* Mg4Hf3N7 (space group R3): r2SCAN shear modulus G 131 GPa, Young's modulus (Y) 320 GPa
* Hf3N4 (space group P-1): PBEsol shear modulus G 128 GPa, Young's modulus (Y) 314 GPa
* BaRh4Si3 (space group P4/mmm): r2SCAN shear modulus G 56 GPa, Young's modulus (Y) 139 GPa
* β-NbO(PO4) (space group P21/c): r2SCAN shear modulus G 53 GPa, Young's modulus (Y) 122 GPa